Simulation summary

* rhombohedral sodium lanthanum titanate (NaLaTi₂O₆) [R32, no. 155]: HSE06 formation enthalpy -3.16 eV per atom